Bi$_2$AuPt (P-3m1)
functional: DFT-LDA
volume: 23.8 A^3/atom

Ta$_4$Zr$_3$C$_7$ (R3m)
functional: r2SCAN meta-GGA
volume: 11.9 A^3/atom

Al$_5$AgNi$_2$Co$_2$ (P2/m), under 6 GPa
functional: r²SCAN-L
electronic density of states near the Fermi level (within about 0.2 eV): 0.485 states/eV per atom

Ni$_2$KTe$_2$ (I4/mmm)
functional: vdW-DF-cx
E$_{form}$: -0.38 eV per atom

Zn$_2$TlNaP$_2$ (P-3m1)
functional: DFT (PBEsol)
E$_{form}$: -0.22 eV per atom

double perovskite ReCdBa$_2$O$_6$
functional: r2SCAN meta-GGA
volume: 14.6 A^3/atom

TiVO4 (I-4m2), +1.5% biaxial strain in the (001) plane, other dimensions held
functional: r2SCAN meta-GGA
magnetization M: 0.17 Bohr magnetons per atom

Cr2Ga2Se5 (P-3m1)
functional: DFT-LDA
volume: 20.8 A^3/atom